DFT results

compound & symmetry & system & theory & surface energy [J/m²] \\
\hline
Sc3Cu & Pnma & (011) surface & DFT (r2SCAN) & 1.52 \\